Relaxed structures from a DFT study of a Ga vacancy near the interface of Al2O3 on In0.5Ga0.5As(110)

They can include metastable forms and reference structures, such as a clean host or a free molecule. Learned potentials proposed many of the starting structures, and made any amorphous part.

A periodic cell (Al120As108Ga59H8In48O180, charge +3), relaxed in HSE06:
523
Lattice="11.849 12.4576 0 -11.849 12.4576 0 0.4713 -0.3127 30.4117" pbc="T T T"
As 1.656 4.137 0.13
As 1.666 16.589 0.143
As 1.634 8.23 0.178
As -4.497 8.256 0.172
As 7.353 8.258 0.172
As 1.632 20.676 0.178
As -10.211 12.436 0.293
As 1.648 12.443 0.304
As -4.026 16.592 0.409
As 7.817 16.591 0.42
Ga 3.101 6.194 0.471
Ga 3.109 18.648 0.483
Ga -2.952 6.45 0.641
Ga -2.77 14.357 0.61
Ga 9.08 14.359 0.624
Ga -2.95 18.912 0.638
Ga -2.905 10.015 0.705
Ga 8.943 10.019 0.71
Ga -9.114 10.291 0.791
Ga 2.742 10.295 0.805
As -4.085 12.273 0.816
As 7.76 12.275 0.827
Ga -9.083 14.556 0.835
Ga 2.781 14.557 0.861
H -3.264 12.291 2.091
H 8.593 12.292 2.096
In 0.233 4.131 2.331
In 0.237 16.59 2.337
In 0.289 8.21 2.421
In -5.736 16.626 2.445
In 0.289 20.68 2.422
As -1.397 6.198 2.538
In -5.783 8.206 2.453
In 6.067 8.214 2.454
In -11.672 12.356 2.467
In 0.182 12.355 2.471
In 6.137 16.62 2.485
As -1.391 18.657 2.534
As -1.342 2.031 2.607
As 4.45 6.171 2.565
As -7.434 10.248 2.584
As -1.379 10.238 2.616
As 4.421 10.263 2.599
In -6.014 12.388 2.631
As -1.343 14.487 2.601
As -7.378 14.573 2.597
As 4.485 14.572 2.623
As 4.453 18.614 2.579
As -1.385 22.697 2.622
In 5.865 12.394 2.681
Ga -2.904 14.467 4.542
As 1.699 4.117 4.555
Ga 3.147 6.137 4.64
Ga -2.788 6.179 4.609
As -4.198 8.232 4.565
As 1.762 8.21 4.601
As 7.653 8.24 4.565
Ga -2.839 10.298 4.61
Ga 9.02 10.311 4.634
As -10.117 12.389 4.599
As -4.251 12.379 4.61
As 1.739 12.403 4.61
As 7.627 12.397 4.65
Ga -8.793 14.503 4.646
Ga 9.031 14.471 4.624
As -4.184 16.575 4.567
As 1.708 16.56 4.567
As 7.689 16.559 4.601
Ga -2.795 18.648 4.589
Ga 3.142 18.609 4.65
As 1.761 20.675 4.603
Ga -8.759 10.309 4.666
Ga 3.086 10.296 4.676
Ga 3.093 14.504 4.683
In 0.132 4.088 6.649
In 0.152 8.219 6.648
As -1.524 14.467 6.639
In -5.799 16.517 6.619
In 0.111 16.56 6.633
As -1.458 2.011 6.704
As -1.455 6.168 6.701
As 4.492 6.152 6.72
In -5.756 8.245 6.667
In 6.096 8.214 6.666
As -7.355 10.318 6.707
As -1.446 10.311 6.665
As 4.519 10.31 6.691
In -11.706 12.405 6.673
In -5.82 12.436 6.683
In 0.122 12.387 6.657
As -7.425 14.484 6.723
As 4.493 14.483 6.74
In 6.113 16.55 6.695
As -1.448 18.638 6.682
As 4.508 18.617 6.708
In 0.151 20.717 6.65
As -1.452 22.783 6.69
In 6.095 12.404 6.761
As 1.734 8.235 8.742
Ga -8.74 10.333 8.747
Ga 3.151 10.269 8.728
Ga -2.793 10.358 8.714
As 1.789 12.405 8.695
As -4.173 16.456 8.725
As 1.759 16.534 8.698
Ga -2.792 18.583 8.745
Ga 3.132 18.661 8.743
As 1.73 20.708 8.746
As 1.701 4.095 8.763
Ga 3.102 6.142 8.76
Ga -2.798 6.185 8.784
As 7.683 8.2 8.764
As -4.167 8.28 8.762
Ga 9.049 10.301 8.758
As -10.127 12.394 8.767
As 7.688 12.39 8.827
As -4.171 12.487 8.753
Ga -8.787 14.483 8.8
As -2.663 14.472 8.829
Ga 3.167 14.482 8.825
Ga 9.056 14.473 8.798
As 7.687 16.555 8.791
As 4.514 6.134 10.793
In -5.766 8.24 10.835
In 0.159 8.237 10.836
In 6.087 8.214 10.84
As -7.313 10.344 10.763
As 4.517 10.315 10.781
As -1.494 10.36 10.828
As 4.491 18.617 10.806
In 0.154 20.715 10.842
As -1.464 22.772 10.832
In 0.15 -0.058 10.862
As -1.452 2.019 10.89
In 0.152 4.084 10.88
As -1.447 6.174 10.878
In 0.471 12.027 10.859
In 6.093 12.403 10.902
In -5.792 12.479 10.868
As -7.431 14.483 10.896
As 4.5 14.479 10.906
In -5.773 16.484 10.859
In 6.107 16.556 10.876
In 0.455 16.896 10.882
As -1.486 18.584 10.886
Ga -8.655 10.345 12.832
As 1.77 4.087 12.95
Ga 3.151 6.138 12.856
As -4.215 8.228 12.94
As 1.79 8.238 12.882
As 7.634 8.22 12.948
Ga -2.895 10.331 12.892
Ga 3.227 10.273 12.87
Ga 8.949 10.341 12.853
As -10.084 12.369 12.93
Ga 3.175 18.661 12.886
As 1.788 20.721 12.886
Ga -2.817 6.167 12.96
As -4.252 12.428 12.991
As 1.82 12.372 13.015
As 7.62 12.435 13.01
Ga -8.735 14.458 13.033
Ga 3.211 14.454 13.021
Ga 9.02 14.478 12.973
As 1.821 16.53 13.028
As -4.254 16.598 13.01
As 7.644 16.564 12.992
Ga -2.813 18.639 13.019
Ga -3.143 14.5 13.501
As -7.246 10.378 14.849
In 0.136 8.28 14.922
As -1.556 10.247 14.883
As 4.626 10.389 14.876
In 0.011 12.287 14.921
In 11.872 12.343 14.887
In 0.141 20.81 14.934
As -1.56 22.747 14.864
As -1.379 2.039 14.994
In 0.204 4.088 15.046
As -1.402 6.16 15.001
As 4.394 6.182 14.98
In -5.805 8.216 15.048
As 4.427 18.62 14.992
As -1.395 18.662 15.036
In 6.041 8.207 15.056
As -1.335 14.486 15.087
In 6.064 16.548 15.111
In 0.187 16.601 15.082
As -7.383 14.471 15.159
As 4.5 14.469 15.165
In -5.851 16.568 15.178
In -5.65 12.445 15.329
In 6.273 12.456 15.304
Ga 2.621 6.446 16.705
Ga -8.788 10.327 16.732
Ga 3.05 10.297 16.726
Ga 2.642 18.914 16.699
Ga -2.935 10.242 16.946
Ga 8.934 10.265 16.936
As -10.198 12.373 16.914
As 1.67 12.379 16.908
Ga -2.819 6.021 17.029
Ga -9.038 14.505 17.041
Ga 2.827 14.515 17.03
As -3.918 16.283 16.993
As 7.933 16.292 16.982
As 1.395 8.494 17.126
Ga -2.838 18.483 17.053
As 1.421 20.959 17.132
As -4.268 8.065 17.183
As 7.584 8.077 17.185
As 1.497 4.262 17.322
Ga 9.622 14.204 17.335
As 1.508 16.727 17.329
As -4.047 12.419 17.425
As 7.82 12.437 17.439
Ga -2.205 14.153 17.433
H -7.801 10.448 17.964
H 4.006 10.416 17.981
H -4.762 16.473 18.233
H 7.099 16.466 18.232
O 3.584 6.636 18.341
O -1.528 9.999 18.297
O 3.59 19.09 18.345
O -1.522 22.445 18.297
O -1.033 2.826 18.466
O -1.018 15.297 18.495
O -1.885 5.548 18.861
O -8.458 13.917 18.904
O 3.391 13.924 18.897
O -1.889 18.004 18.876
O 10.482 12.949 19.013
O -1.361 12.966 19.003
Al -0.52 4.442 19.115
Al -0.51 16.919 19.147
Al -0.882 11.349 19.223
Al 10.97 11.343 19.22
O -6.874 16.524 19.155
O 4.981 16.522 19.155
Al -9.754 12.595 19.295
Al 2.102 12.601 19.294
Al 3.791 5.288 19.427
Al 3.801 17.746 19.431
Al 3.851 7.851 19.587
Al -4.82 8.445 19.635
Al 7.026 8.448 19.635
O -6.694 9.027 19.582
O 5.152 9.029 19.585
Al 3.854 20.306 19.59
Al -2.12 9.107 19.735
O -3.81 9.875 19.694
O 8.038 9.875 19.692
O 0.782 11.193 19.72
Al -2.122 21.563 19.734
O 0.783 23.639 19.726
O -3.098 7.663 19.873
O -3.103 20.12 19.878
Al -0.68 1.823 19.972
Al -0.665 14.296 19.996
Al -7.839 15.144 20.007
Al 4.017 15.144 20.005
O -5.592 11.569 20.077
O 6.255 11.567 20.077
O 2.764 4.089 20.237
O -8.662 11.263 20.234
O 3.186 11.272 20.236
O 2.767 16.548 20.236
O 1.102 1.358 20.278
Al -2.861 6.03 20.262
O 2.275 8.368 20.336
Al -7.003 10.612 20.339
Al 4.845 10.614 20.344
O 1.108 13.818 20.284
Al -2.87 18.49 20.273
O 2.277 20.815 20.34
O 0.695 5.701 20.41
O -5.924 14.755 20.426
O 5.928 14.754 20.426
Al -5.624 16.472 20.422
Al 6.235 16.47 20.419
O 0.688 18.149 20.406
O -4.51 5.383 20.542
O 4.509 6.509 20.536
Al 1.866 10.108 20.53
O -4.518 17.84 20.546
O 4.516 18.966 20.539
Al 1.868 22.558 20.533
O -0.919 3.605 20.748
O -0.576 8.547 20.664
O -0.578 20.994 20.667
O 10.062 10.74 20.766
O -1.786 10.752 20.765
Al -3.782 11.193 20.785
Al 8.074 11.193 20.78
Al -5.552 13.132 20.782
Al 6.302 13.13 20.779
O -0.911 16.065 20.771
Al 0.771 7.394 20.901
Al 0.769 19.846 20.902
O -3.816 12.979 21.111
O 8.034 12.977 21.115
O -5.161 7.948 21.401
O 6.682 7.948 21.401
Al 1.645 4.616 21.501
Al 1.649 17.07 21.504
Al 5.92 6.323 21.621
Al 5.929 18.779 21.621
O -1.193 13.633 21.68
O 10.656 13.641 21.683
O -8.315 14.605 21.684
O 3.541 14.605 21.681
Al 1.845 1.786 21.808
Al 1.855 14.242 21.815
O -2.033 5.93 21.875
O -6.424 16.964 21.927
O 5.434 16.963 21.926
O -2.039 18.388 21.884
Al -0.681 9.948 21.982
Al -0.68 22.403 21.981
O 1.175 9.965 22.148
O -6.887 10.181 22.107
O 4.959 10.184 22.111
O -6.637 12.863 22.084
O 5.218 12.864 22.085
Al -2.849 13.858 22.237
Al 9.002 13.86 22.236
O 1.176 22.413 22.151
Al -1.653 4.197 22.252
Al -1.659 16.657 22.266
O -4.108 10.481 22.409
O 7.74 10.481 22.406
O 1.125 3.202 22.526
O 1.133 15.658 22.531
Al -5.412 9.253 22.56
Al 6.436 9.255 22.56
O -3.118 15.589 22.614
O 8.732 15.592 22.612
O 2.605 5.441 22.721
O 0.555 7.078 22.706
O 2.611 17.899 22.718
O 0.556 19.523 22.705
Al -1.231 7.148 23.009
O -10.449 12.959 22.968
O 1.403 12.957 22.97
Al -7.049 14.424 23.01
Al 4.807 14.424 23.009
Al -1.23 19.606 23.012
Al -0.393 12.874 23.062
Al 11.453 12.876 23.061
O 5.178 6.59 23.185
O -1.438 8.876 23.183
Al -7.113 11.598 23.245
Al 4.74 11.601 23.247
O 5.183 19.047 23.184
O -1.434 21.333 23.186
Al 4.301 5.028 23.348
O -0.823 11.237 23.299
O 11.027 11.237 23.297
Al 4.309 17.485 23.348
O -0.728 4.386 23.726
Al 1.946 9.665 23.718
O -2.921 12.886 23.712
O 8.93 12.888 23.713
O -0.726 16.842 23.731
Al 1.947 22.119 23.719
O 2.871 8.183 23.83
O 2.872 20.636 23.83
Al 1.948 6.62 23.919
O -5.42 14.412 23.892
O 6.433 14.415 23.893
Al 1.951 19.074 23.919
Al -3.913 11.386 23.97
Al 7.939 11.386 23.963
O 4.259 15.87 24.05
O -8.659 10.89 24.135
O 3.186 10.897 24.137
Al -4.275 15.743 24.118
Al 7.579 15.747 24.117
O -7.591 15.872 24.052
O -5.734 8.73 24.187
O 6.114 8.73 24.187
O -5.615 11.677 24.191
O 6.238 11.681 24.193
O -7.778 13.186 24.169
O 4.074 13.188 24.168
Al 0.452 2.993 24.304
Al 0.455 15.449 24.307
O -0.685 1.56 24.364
Al 4.505 7.65 24.408
O -0.686 14.018 24.361
Al 4.507 20.106 24.407
Al -9.521 13.025 24.495
Al 2.333 13.019 24.496
O -1.738 6.708 24.625
Al -1.147 10.036 24.603
O -1.735 19.164 24.628
Al -1.145 22.495 24.602
O -4.932 17.201 24.654
O 6.913 17.2 24.658
O 3.573 6.027 24.912
O 0.679 9.685 24.912
O 3.578 18.482 24.911
O 0.68 22.142 24.913
O 2.046 2.239 24.966
O -2.995 10.271 24.959
O 8.855 10.272 24.958
O 2.048 14.691 24.967
Al -2.358 13.732 25.224
Al 9.492 13.734 25.226
Al -0.629 5.334 25.265
Al -5.876 13.109 25.279
Al 5.983 13.115 25.278
Al -0.625 17.792 25.269
O 0.889 6.397 25.389
O -3.047 15.363 25.351
O 8.804 15.367 25.352
O 0.893 18.852 25.391
Al -8.17 15.246 25.585
Al 3.681 15.244 25.584
O 0.226 3.839 25.86
Al -5.313 8.497 25.902
Al 6.536 8.497 25.901
O -4.149 12.907 25.949
O 0.229 16.295 25.863
Al -8.539 11.028 25.972
Al 3.31 11.026 25.976
O -9.808 12.257 26.044
O 2.041 12.256 26.046
O 7.704 12.913 25.953
O -4.341 7.002 26.071
O -7.045 8.169 26.125
O 4.804 8.168 26.127
O -4.34 19.46 26.069
Al -2.594 7.024 26.153
Al -2.592 19.481 26.155
O -6.934 11.472 26.308
O 4.916 11.466 26.308
O -6.849 14.258 26.343
O 5 14.256 26.344
Al -5.015 17.76 26.282
Al 6.834 17.759 26.287
O -1.089 10.313 26.379
O -1.089 22.769 26.378
Al 3.765 5.612 26.642
Al 3.767 18.069 26.642
O 2.978 3.988 26.741
O 2.981 16.444 26.74
O -1.67 5.641 26.756
O 2.507 9.709 26.821
Al 0.643 9.944 26.767
Al -2.882 10.091 26.782
Al 8.968 10.091 26.782
O -1.667 18.099 26.759
O 2.508 22.168 26.82
Al 0.643 22.403 26.767
O -4.729 9.81 26.919
O 7.121 9.809 26.919
O -1.775 13.862 26.871
O 10.071 13.863 26.875
O 5.356 5.428 27.069
Al 1.168 6.815 27.135
O 5.357 17.89 27.075
Al 1.17 19.272 27.139
Al -2.882 15.499 27.15
Al 8.965 15.498 27.153
Al 1.308 3.667 27.252
O -2.415 8.363 27.277
Al 1.313 16.124 27.252
O -2.414 20.82 27.28
O 2.884 6.962 27.434
O 2.886 19.42 27.434
Al 3.722 8.564 27.512
O -4.137 16.753 27.478
O 7.709 16.751 27.483
Al 3.722 21.023 27.511
O 0.29 8.273 27.579
O 0.292 20.73 27.58
Al -6.107 10.727 27.685
Al 5.744 10.726 27.685
Al -3.946 12.788 27.712
Al 7.907 12.788 27.716
O 0.931 1.974 27.818
Al -10.102 12.777 27.818
Al 1.75 12.776 27.818
O 0.936 14.431 27.82
O 0.728 5.27 27.945
O 0.731 17.724 27.948
O -2.791 11.46 27.973
O 0.489 11.459 27.959
O 9.059 11.459 27.974
O 0.488 23.915 27.956
Al -6.901 13.659 28.083
Al 4.95 13.655 28.084
Al -0.776 1.85 28.229
Al -0.773 14.308 28.225
O -1.461 3.498 28.308
Al -1.007 5.2 28.337
O -5.579 12.325 28.295
O 6.273 12.324 28.295
O -8.47 13.01 28.254
O 3.381 13.001 28.255
O -3.822 14.435 28.263
O 8.027 14.435 28.269
O -1.46 15.954 28.307
Al -1.004 17.657 28.339
O -7.128 9.58 28.477
O 4.723 9.578 28.478
Al -1.196 8.245 28.605
Al -1.195 20.705 28.607
Al -1.14 11.474 28.763
Al 10.71 11.474 28.765
Al -4.913 15.763 28.841
Al 6.935 15.76 28.849
O -6.428 15.011 29.036
O 5.419 15.007 29.039
O -1.35 6.597 29.341
O -1.349 19.054 29.342
O -1.279 9.805 29.475
O -1.163 13.164 29.489
O 10.685 13.162 29.491
O -1.277 22.263 29.478
H 4.662 5.892 29.747
H 4.667 18.342 29.758
